GGA-PBE predicts that willemite-II N<sub>4</sub>Si<sub>3</sub> (+3% (001) biaxial strain, out-of-plane dimension fixed) has a strain energy per atom of 29.04 meV atom⁻¹ and a mean in-plane stress (negative in compression) of 15.27 GPa.